DFT results

Au4Ga3Sb3 (P3m1), Zn substituting for Au (site 3 of 4), 1 in 12 | GGA-PBEsol | substitution energy E_sub 0.62 eV
tetragonal Mo2Si (I4/mcm), Ta_Mo, 1 out of 16 | HSE | substitution energy E_sub -0.66 eV